Formula & Functional & Remark & Excess energy of Ga on a substitutional site over the most favorable Ga configuration there [eV] & ΔE(Ga_Ru–V_Ru) vs. the lowest-energy Ga configuration there [eV] & Relative energy of the Ga interstitial or interstitialcy, referenced to the most stable Ga state there [eV] \\
\hline
Ga diffusion along the Σ7 (21-30)[0001] symmetric tilt grain boundary in hcp Ru & DFT-PBEsol & the same calculation in r2SCAN missed its lab check & 0.00 & 0.91 & 1.44 \\